DFT results

[DFT-PBEsol] PtRbO₆I in No. 149: V/N = 16.5 Å³/atom
[MACE-MPA-0 (machine-learned potential)] Ni₄Mn₂NbTa in No. 123, -0.5% uniaxial strain along [001]: V/N = 12.9 Å³/atom
[PET-OMat-S+D3(BJ) (machine-learned potential)] BiSbSeTe₂ in No. 160: Voigt–Reuss–Hill shear modulus = 17.23 GPa, Hill-averaged Young's modulus = 44.54 GPa, C11 = 66.10 GPa, C12 = 20.77 GPa, C13 = 27.58 GPa, C33 = 42.59 GPa
[DFT-PBEsol] BiSnInMg in No. 99: D(E) averaged from about 0.2 eV below to about 0.2 eV above EF = 0.443 states/eV per atom, ⟨vF⟩ = 9.295 10⁵ m/s